Task: estimate the N12 result for MgNb₂O₆ (C2/m) (remark: doubtful: the cells may differ in a second way, such as a distortion that only some of them made, so their differences needn't come from the stated change).
Answer: average high-frequency dielectric constant 4.283

Task: estimate the PBEsol result for Be₆S₅O (P31m).
Answer: average high-frequency dielectric constant 5.342, static refractive index n(0) averaged over directions 2.311 and birefringence Δn (ne − no) 0.024

Task: estimate the N12 result for Bi₂ScAlO₆ (R3) ((0001) in-plane biaxial strain of +0.75%).
Answer: average high-frequency dielectric constant 5.745, static refractive index n(0) averaged over directions 2.397 and birefringence Δn (ne − no) -0.074

Task: estimate the EV93 result for Cu2ZnCl4 (I-42m).
Answer: average high-frequency dielectric constant 3.625 and static refractive index n(0) averaged over directions 1.904

Q: What does PBEsol give for SnZrI₄Cl₂ (P1̄)?
A: The average high-frequency dielectric constant is 7.645 and the static refractive index n(0) averaged over directions is 2.765.

Task: estimate the PBEsol result for NaBaHgAs (F-43m) (remark: doubtful).
Answer: average high-frequency dielectric constant 21.45 and static refractive index n(0) averaged over directions 4.631

Q: What does r2SCAN+D3(BJ)-ATM give for RbAuSeS2 (C2/c)?
A: The average high-frequency dielectric constant is 5.043 and the static refractive index n(0) averaged over directions is 2.246.

Task: estimate the r²SCAN result for Ca₄ZnCdAs₄ (Cm).
Answer: average high-frequency dielectric constant 9.190 and static refractive index n(0) averaged over directions 3.031

Task: estimate the r2SCAN+D3(BJ)-ATM result for ZnSiS₃ (R3̄).
Answer: average high-frequency dielectric constant 6.607, static refractive index n(0) averaged over directions 2.570 and birefringence Δn (ne − no) -0.430

Q: What does PBEsol give for ZrSi₅N₈ (F4̄3m)?
A: The average high-frequency dielectric constant is 6.432, the static refractive index n(0) averaged over directions is 2.536 and the birefringence Δn (ne − no) is 0.000.

Task: estimate the r2SCAN+D3(BJ)-ATM result for CaGa4P4S (R3m).
Answer: average high-frequency dielectric constant 8.280 and static refractive index n(0) averaged over directions 2.877

Q: What does PBEsol give for RbC (P6̄2m)?
A: The average high-frequency dielectric constant is 2.844, the static refractive index n(0) averaged over directions is 1.687 and the birefringence Δn (ne − no) is 0.091.

Task: estimate the PBEsol result for ScCuSSe (P3m1) (remark: doubtful).
Answer: average high-frequency dielectric constant 12.20, average lattice thermal conductivity at 300 K 2.856 W/mK, lattice thermal conductivity perpendicular to the c axis at 300 K 3.109 W/mK, κL along the c axis at 300 K 2.350 W/mK, direction-averaged lattice contribution to the thermal conductivity at 300 K with every element isotopically pure 2.872 W/mK and static refractive index n(0) averaged over directions 3.493

Q: What does PBEsol give for CaPb₂SnTe₄ (P4/mmm) (cell parameters taken from SrPb₂SnTe₄) (remark: doubtful)?
A: The average high-frequency dielectric constant is 24.07 and the static refractive index n(0) averaged over directions is 4.906.

Q: What does PBEsol give for Mg₂SiS₄ (Fd3̄m) (remark: doubtful)?
A: The average high-frequency dielectric constant is 6.031 and the static refractive index n(0) averaged over directions is 2.456.

Q: What does PBEsol give for BeHgZnTe₃ (Imm2) (remark: doubtful)?
A: The average high-frequency dielectric constant is 10.32, the average lattice thermal conductivity at 300 K is 2.895 W/mK, the direction-averaged lattice contribution to the thermal conductivity at 300 K with every element isotopically pure is 2.949 W/mK and the static refractive index n(0) averaged over directions is 3.213.

Q: What does r2SCAN+D4 give for Ag2LiInBr2Cl4 (P1)?
A: The average high-frequency dielectric constant is 3.564 and the static refractive index n(0) averaged over directions is 1.888.

Task: estimate the r2SCAN+D3(BJ) result for FrNa₂AsSe₄ (I4̄2m) (cell parameters taken from FrNa₂AsS₄).
Answer: average high-frequency dielectric constant 4.553 and static refractive index n(0) averaged over directions 2.134

Task: estimate the PBEsol result for ordered Zn₀.₅Hg₀.₅O (C2/c) ((001) in-plane biaxial strain of -4.5%) (remark: doubtful).
Answer: average high-frequency dielectric constant 7.218 and static refractive index n(0) averaged over directions 2.687

Task: estimate the r2SCAN+D3(BJ) result for BeZn₃Te₄ (I4̄2m).
Answer: average high-frequency dielectric constant 7.603, static refractive index n(0) averaged over directions 2.757 and birefringence Δn (ne − no) -0.010

Q: What does r2SCAN+D3(BJ) give for CdBe₅S₅Se (P3m1)?
A: The average high-frequency dielectric constant is 5.233, the static refractive index n(0) averaged over directions is 2.288 and the birefringence Δn (ne − no) is 0.068.

Task: estimate the PBEsol result for TaRuAs (F-43m) (remark: doubtful).
Answer: average high-frequency dielectric constant 19.95 and static refractive index n(0) averaged over directions 4.467

Task: estimate the PBEsol result for BaWSe₄ (I4₁/amd) ((001) in-plane biaxial strain of -1%) (remark: doubtful).
Answer: average high-frequency dielectric constant 6.114 and static refractive index n(0) averaged over directions 2.473

Task: estimate the AM05 result for ordered BeSe₀.₇₅S₀.₂₅ (Amm2).
Answer: average high-frequency dielectric constant 5.643 and static refractive index n(0) averaged over directions 2.376